| formula | system | functional | remark | transition-state energy relative to the separated reactants [eV] | reverse activation barrier with respect to the adsorbed final state [eV] |
|---|---|---|---|---|---|
| amorphous SiO2 surface with 1.4 free OH/nm² | etch step (*O)3SiF + HF(g) + HF(g) → (*O)2SiF2 + *OH + HF(g) (HF breaking the Si-O back bond, with a second HF as the proton's relay), Si site with initial bond lengths Si-F 1.58 Å and Si-O 1.63, 1.63, 1.65 Å, breaking the 1.65 Å bond, 1.45 nm² cell | r2SCAN+rVV10 | this method missed its lab check on barriers; a lower path may exist; one patch of a glass that a learned potential made; one site of one small amorphous model; other bonds change too; the surface is metastable, as it has a lower form | 0.15 | 2.78 |